formula & symmetry & case & method & substitutional energy [eV] \\
\hline
La2Sb & I4/mmm & Bi substituting for Sb, 1 in 10 & r2SCAN & 0.50 \\